First-principles data

Compound & Case & Functional & Remark & Energy of the transition state less that on the clean surface, both relative to the gas [eV] \\
\hline
the reaction Ru(acac)2(CO)2* → Ru(acac)(CO)2* + acac* on Ru(0001) precovered with 5.7 NH per nm² & 1.59 nm² cell, acac: acetylacetonate & optB88-vdW//rev-vdW-DF2 & the same calculation in rev-vdW-DF2 missed its lab check on clean surfaces' barriers; DFT didn't follow the whole path; the clean surface's value is doubtful & 0.66 \\
reaction Mo(CH2CHCH2)Cp(CO)2* → MoCp(CO)2* + CH2CHCH2* on Mo(110) precovered with 1.1 (Cp) per nm² & surface cell area 1.75 nm² & r2SCAN+rVV10//rev-vdW-DF2 & the same calculation in rev-vdW-DF2 missed its lab check on clean surfaces' barriers; the saddle has no imaginary mode on a rigid slab; the clean surface's value is doubtful & 0.00 \\